Calculated properties

| formula | symmetry | case | method | result |
|---|---|---|---|---|
| Sr4Ti3VN8 | P4mm, no. 99 | double counting: fixed, bands: pbesol, kelvin: 600 | PBEsol+DMFT at 600 K with a fixed double counting, paramagnetic | mass renormalisation factor within DMFT 2.26; DMFT electronic specific heat coefficient per formula unit 12.0 mJ/(mol K²); largest screened local moment along one axis from paramagnetic DMFT 0.64 Bohr magnetons; largest instantaneous local magnetic moment along one axis from DMFT 1.68 Bohr magnetons |
| Fe4CoNiPd2Al8 | P4/mmm, no. 123 | - | PBEsol+DMFT at 600 K with a fixed double counting, paramagnetic | mass renormalisation factor within DMFT 2.16; DMFT electronic specific heat coefficient per formula unit 49.7 mJ/(mol K²); largest instantaneous local magnetic moment along one axis from DMFT 1.88 Bohr magnetons; largest screened local moment along one axis from paramagnetic DMFT 0.95 Bohr magnetons |